Calculated properties

Formula & Case & Theory & Remark & Result \\
\hline
amorphous SiO2 surface with 4.1 OH groups per nm² & band of the Si-O stretch of OH bonded to Si (mixed with the motion of the slab's own bonds; bend of OH bonded to Si; one mode per cell) at the reacting site after the step O-H* + O-SiCl3* → (O)2SiCl2* + HCl (earlier: SiCl4 binds at O-H and loses Cl as HCl), 1.5 nm² cell & GGA-PBEsol & such values missed their lab check in r2SCAN+rVV10; one small patch, and a learned potential made the glass; the product may have lower forms & harmonic vibrational frequency 1014 cm^-1 \\
clean 2×1-reconstructed Si(001) surface & band of the antisymmetric Ge-Si stretch of SiH2 bonded to two Ge (one mode per cell) at the reacting site after the step SiH2(g) → SiH2* (at the two atoms of one dimer (bare Ge and bare Ge)), 2.4 nm² cell & r²SCAN+rVV10 & the product may have lower forms; less sure, as it couples to atoms that were held & harmonic vibrational frequency 318 cm^-1; harmonic freq. (deuterated, H → D) 309 cm^-1 \\